Computed values

## AgNa2Sb in Cmcm, #63, temperature: 300
r2SCAN+rVV10 results
lattice contribution to the c-axis thermal conductivity at 300 K from Boltzmann transport theory at the r2SCAN level: 1.87 W m-1 K-1